Compound  Symmetry  Case  Method  ΔHf [eV atom⁻¹]
Sc3LuO6  No. 148  -  r2SCAN  -3.78
Sc5C3As  No. 58  non-spin-polarized  r2SCAN  -0.82
BiB2Se6  No. 136  -  r2SCAN+rVV10  -0.02
BNO4  P21/c  -  r2SCAN+rVV10  -1.16